Computed values

ZnGeSi2P4 (I-4, no. 82)
functional: DFT-PBE
lattice constant a: 5.683 angstrom
lattice parameter c: 9.971 angstrom
density: 3.280 g/cm^3
mean nearest-neighbor separation: 2.311 angstrom

tetragonal NaGaTe2 (I4/mcm, no. 140), in the NaInTe2 lattice
functional: DFT-PBEsol
remark: doubtful: the gap is so narrow that the bands may be inverted
average electron effective mass: 0.24 m0

molybdenum niobium nitride (MoNbN<sub>2</sub>) (R-3m)
functional: PET-OMAD-S (machine-learned potential)
remark: doubtful: it relaxed to a cell whose proportions differ from the given one's by over 8%
formation energy: -0.70 eV per atom

NbP (I41md), +1.5% biaxial strain in the (110) plane
functional: DFT-PBEsol
average volume per atom: 16.0 Å^3/atom

In2Ga3P5 (R3m)
functional: DFT-PBE
average electron effective mass: 0.09 m0

ordered GaSe<sub>0.625</sub>S<sub>0.375</sub> (Cm)
functional: r2SCAN+D3(BJ)
lattice constant a: 32.31 angstrom
cell parameter along the b axis: 3.689 angstrom
lattice parameter c: 6.383 angstrom
density: 4.664 g/cm^3
mean nearest-neighbor separation: 2.385 angstrom
conventional unit cell angle β: 101.1 degrees

antifluorite K<sub>2</sub>S
functional: DFT (LDA)
static k value: 5.8

lithium gold fluoride (LiAuF<sub>6</sub>) (R-3)
functional: DFT (LDA)
remark: without LO-TO splitting
ω<sub>max</sub>(Γ): 626 cm-1

copper tin oxide (CuSnO<sub>2</sub>) (P4mm)
functional: DFT (LDA)
N(E) within ~0.2 eV of E<sub>F</sub>: 0.431 states/eV per atom
average Fermi velocity: 3.379 10⁵ m/s

orthorhombic ZnSiN2 (Pna21)
functional: DFT (r2SCAN)
longest N bond length in the first coordination shell: 1.751 angstrom

K2HfCl6 (Fm-3m)
functional: PET-OMat-S+D3(BJ) (machine-learned potential)
K<sub>0</sub>: 16 GPa

wurtzite AlN, +1% biaxial strain in the (0001) plane
functional: WC
theoretical minimum direct band gap: 3.753 eV
experiment: unstrained AlN (wurtzite, P63mc): band gap 6.0 eV (300 K)

α-Bi2O3 (P21/c)
functional: MS2
theoretical minimum direct band gap: 2.546 eV
experiment: Bi2O3 (β, tetragonal, P-421c): band gap 2.58 eV

ordered GeS<sub>1.5</sub>Te<sub>0.25</sub>Se<sub>0.25</sub> (Pm), on the lattice of Sn4S6TeSe
functional: DFT (LDA)
theoretical band gap E<sub>g</sub>: 0.00 eV

ordered Cd<sub>0.5</sub>Hg<sub>0.5</sub>S (P3m1), +2% uniaxial strain along [11-20]
functional: Stillinger-Weber (force field)
ΔE vs. the undeformed cell: 2.624 meV per atom
σ (uniaxial, tension positive): 1.683 GPa

tungsten iron cobalt carbide (W<sub>3</sub>FeCo<sub>2</sub>C) (Fd-3m)
functional: DFT-PBE
formation energy: -0.03 eV per atom

intermetallic AuAgPb<sub>3</sub> (C2), on the lattice of AuAgSn3
functional: DFT (r2SCAN)
theoretical band gap E<sub>g</sub>: 0.00 eV

ScGa3O6 (Cm), +2.4% biaxial strain in the (001) plane, other dimensions held
functional: DFT-PBEsol
ΔE vs. the undeformed cell: 9.817 meV per atom
average in-plane stress (tensile positive): 5.511 GPa

intermetallic NiCu<sub>3</sub> (Pm-3m)
functional: DFT-PBE
K<sub>0</sub>: 153 GPa

ordered Sn<sub>0.25</sub>Ge<sub>0.75</sub> (P-4m2)
functional: DFT-PBEsol
average volume per atom: 25.7 Å^3/atom

tin arsenide (Sn<sub>4</sub>As) (I4/mmm)
functional: DFT-PBE
N(E) within ~0.2 eV of E<sub>F</sub>: 0.564 states/eV per atom

tungsten niobium oxide (WNbO<sub>4</sub>) (Cmmm)
functional: DFT-PBE
average volume per atom: 11.6 Å^3/atom

SnSSe (P-3m1)
functional: HSEsol
theoretical minimum direct band gap: 1.572 eV

intermetallic MnAuNiIn (P-43m)
functional: DFT (LDA)
remark: doubtful: it includes the strain energy of another functional's geometry
formation energy: 0.09 eV per atom

ordered Ga<sub>0.5</sub>Al<sub>0.5</sub>Sb<sub>0.75</sub>P<sub>0.25</sub> (P3m1), +3% biaxial strain in the (0001) plane, other dimensions held
functional: DFT-PBEsol
mean nearest-neighbor separation: 2.588 angstrom
distance from aluminum to the closest atom in its first coordination shell: 2.573 angstrom
longest Al bond length in the first coordination shell: 2.711 angstrom

ordered CdSn<sub>0.5</sub>Si<sub>0.5</sub>O<sub>3</sub> (R3), on the lattice of Mg2SnSiO6
functional: DFT-PBE
theoretical minimum direct band gap: 2.527 eV

SnLi<sub>2</sub>TeO<sub>6</sub> (R3)
functional: MACE-MPA-0+D3(BJ) (machine-learned potential)
shear modulus (VRH average): 85.36 GPa
Young's modulus (Voigt–Reuss–Hill average): 212.1 GPa
elastic modulus C<sub>11</sub>: 236.2 GPa
elastic modulus C<sub>12</sub>: 66.68 GPa
elastic modulus C<sub>13</sub>: 95.76 GPa
elastic modulus C<sub>33</sub>: 248.4 GPa

HgCd<sub>2</sub>S<sub>2</sub>Se (P3m1), +1.6% biaxial strain in the (0001) plane, other dimensions held
functional: PET-OMAD-S (machine-learned potential)
remark: without LO-TO splitting
ω<sub>max</sub>(Γ): 269 cm-1

sodium silver chromium fluoride (NaAgCr<sub>2</sub>F<sub>8</sub>) (Immm)
functional: DFT-PBEsol
density: 3.931 g/cm^3
mean nearest-neighbor separation: 1.965 angstrom
lattice constant a: 6.096 angstrom
cell parameter along the b axis: 7.119 angstrom
lattice parameter c: 7.529 angstrom
⟨d⟩ from the Ag site to its 4 NNs: 2.305 angstrom

InNaI<sub>2</sub>O<sub>6</sub> (Pc)
functional: DFT-PBEsol
distance from indium to the closest atom in its first coordination shell: 1.938 angstrom
longest In bond length in the first coordination shell: 2.187 angstrom

Mn<sub>2</sub>AsCl (P4mm), -1.2% biaxial strain in the (001) plane
functional: rev-vdW-DF2
lattice constant a: 3.856 angstrom
lattice parameter c: 5.411 angstrom
density: 4.546 g/cm^3
mean nearest-neighbor separation: 2.422 angstrom
distance from arsenic to the closest atom in its first coordination shell: 2.448 angstrom
longest As bond length in the first coordination shell: 2.448 angstrom

magnesium hafnium oxide (MgHfO<sub>3</sub>) (C2/m)
functional: WC
direction-averaged hole mass m<sub>h</sub> (harmonic mean): 2.864 m0